Calculated properties

ωB97X-D3(BJ) gives the protolytic elimination of CH4 from Pt(CH3)2(CO)2 + CH3OH to form Pt(CH3O)(CH3)(CO)2 in the gas phase a newly formed Pt–O bond distance in product 1 of 1.97 Å, a Pt–O Mayer bond order in the first product (new bond) of 0.71, a partial atomic charge (Hirshfeld) on Pt in product 1 of 0.33 e, a distance between the newly bonded H and C atoms in the second product of 1.10 Å and a Mayer bond order between the newly bonded H and C atoms in the second product of 1.00. ωB97X-D3(BJ) predicts that the gas-phase ligand exchange Pt(acac)2 + Al(CH3)2Cl → Pt(acac)Cl + Al(acac)(CH3)2 (acac: acetylacetonate) has a Pt–O bond distance (reacting bond, first reactant) of 1.99 Å, a Pt–O Mayer bond order in the first reactant (reacting bond) of 1.21, a Hirshfeld stockholder charge of the first reactant's platinum atom of 0.34 e, an Al–Cl interatomic distance for the bond undergoing reaction in the second reactant of 2.11 Å, a MBO(Al–Cl) for the reacting bond in the second reactant of 1.14 and a Hirshfeld charge on Al in the second reactant of 0.58 e. ωB97X-D3(BJ) predicts that the protolytic elimination of HCl from Pt(CH3O)Cl(CO)2 + CH3OH to form Pt(CH3O)2(CO)2 in the gas phase has a newly formed Pt–O bond distance in product 1 of 1.95 Å, a Pt–O Mayer bond order in the first product (new bond) of 0.74, a partial atomic charge (Hirshfeld) on Pt in product 1 of 0.41 e, a distance between the newly bonded H and Cl atoms in the second product of 1.28 Å and a Mayer bond order between the newly bonded H and Cl atoms in the second product of 0.99. ωB97X-D3(BJ) predicts that an intermediate of the gas-phase ligand exchange Pt(acac)2 + AlI3 → Pt(acac)I + Al(acac)I2 (singlet, with both the old and the new bonds, off the path; acac: acetylacetonate) has a Pt-O bond length (bond that breaks during the reaction) of 2.06 Å, a Mayer bond index of the Pt-O bond that the reaction cleaves of 0.35, an Al-I bond length (bond that breaks during the reaction) of 2.86 Å, a Mayer bond index of the Al-I bond that the reaction cleaves of 0.51, a Pt–I distance (bond formed in the reaction) of 2.55 Å and a Mayer bond order (MBO) of the Pt–I bond created during the reaction of 0.77.